First-principles data

Formula, Space group, Case, Functional, Remark, Surface energy γ [J m-2]
Cs5KTi2O7, P-1, (101) surface, DFT (r2SCAN), -, 0.23
Hg2PoSe, P2/m, (11-1) surface, r²SCAN+rVV10, -, 0.24
(010) Cd2Ge3TeS5 surface, Cc, -, DFT (r2SCAN), -, 0.16
GeTe2, I-42d, (101) surface, r²SCAN+rVV10, -, 0.33
Cs2AuH2I, P4/mmm, (211) surface, r²SCAN+rVV10, -, 0.27
(014) DyTaN2 surface, Pnma, -, DFT (r2SCAN), -, 2.05
(01-13) Sn3Te2Se surface, P3m1, -, r²SCAN+rVV10, -, 0.35
(11-20) Mg3H4O surface, P3m1, -, DFT (r2SCAN), -, 1.00
(031) CH2BN surface, Pmm2, -, r²SCAN+rVV10, may be polar, 1.67
TiSnO3, P6322, (0001) surface, DFT (r2SCAN), -, 0.03
(0001) TlAu3S2 surface, P-3m1, -, DFT-PBEsol, perhaps lowered by a distortion, 0.21
(210) Ni2GaO4 surface, Fd-3m, -, DFT (r2SCAN), -, 1.62
LiGa2, P6222, (0001) surface, DFT (r2SCAN), -, 0.37
Rb2WO3(TeO3), R3m, (11-26) facet, DFT (r2SCAN), perhaps lowered by a distortion, 0.30
(111) Lu2Ge2O7 surface, C2/m, -, DFT (r2SCAN), -, 1.25
(113) LiAlS2 surface, P-4m2, -, DFT (r2SCAN), -, 0.69
(021) NdCrB4 surface, Cmmm, -, DFT (r2SCAN), -, 2.46
(100) Au2Zn3 surface, Fdd2, -, r²SCAN+rVV10, -, 1.07
(102) CsIn2SbAs surface, Pnma, -, r²SCAN+rVV10, -, 0.43
(111) Nb3Ag surface, Pm-3n, -, r²SCAN+rVV10, -, 2.37
(11-1) Ge(TeO3)2 surface, P2_1/c, -, r²SCAN+rVV10, -, 0.84
(BF3)(SOClF)(CF4)2, P1, (102) surface, r²SCAN+D4, -, 0.07
(001) PdPtP4 surface, P2_1/c, -, DFT (r2SCAN), -, 1.37
(11-20) InSbTeSe2 surface, R3m, -, DFT (r2SCAN), -, 0.37
(211) CdIn surface, I4_1/a, -, DFT (r2SCAN), -, 0.44
(10-1) SrIr2O4 surface, P2_1/m, -, DFT (r2SCAN), -, 1.16
(021) alpha-PbO2-type SnO2 surface, Pbcn, -, DFT (r2SCAN), -, 1.55
(11-20) In2BiAs2 surface, P-6m2, -, r²SCAN+rVV10, -, 0.43
(010) BaZn2O3 surface, Immm, -, DFT (r2SCAN), -, 0.83
(20-21) ZnSnN2 surface, P3m1, -, DFT (r2SCAN), -, 1.32
(331) LiMgAg6 surface, Fm-3m, -, DFT (r2SCAN), -, 1.01
(11-2) ordered Cs1.5Rb0.5Te1.5S1.5 surface, P1, -, r²SCAN+rVV10, perhaps lowered by a distortion, 0.30